Calculated properties

orthorhombic Si2TiZr (space group Pmc2_1, No. 26) | DFT-LDA | DOS within ~0.4 eV of EF 0.375 states/eV per atom
rhombohedral SiSn9 (space group R3m, No. 160), Al_Sn defect (site 1 of 9), 11.1% Al doping | r2SCAN meta-GGA | DOS within ~0.4 eV of EF 0.247 states/eV per atom
β-Nb2N (space group P-31m) | GGA-PBE | DOS within ~0.4 eV of EF 0.411 states/eV per atom
TlIn (space group R-3m), Cd substituting for Tl, 25% Cd | r2SCAN+D4 | DOS within ~0.4 eV of EF 0.423 states/eV per atom